First-principles data

Calculations on the reaction Al(C2H5)(Cp)* → Al(C2H5)* + (Cp)* on Al-terminated Al3Ti(110) with RPBE//rev-vdW-DF2 (remark: the saddle has no imaginary mode on a rigid slab) yield an activation barrier from the adsorbed reactant of 0.16 eV.